Calculations on the reaction SiH3(NiPr2) → SiH2(NiPr2)* + H* (SiH3(NiPr2) = (diisopropylamino)silane) at a full inhibitor layer of aniline (bound by aniline → C6H6N* + ½ H2; 2.7 per nm²), less one molecule per cell, on clean (110) facet of W (1.48 nm² supercell, gas pressure 10 Pa) with transition-state theory on rev-vdW-DF2//r²SCAN+rVV10 (remark: not checked against measurements; with estimated vibrations) yield a log10(k/s⁻¹) from the adsorbed state at 250 °C of 11.5.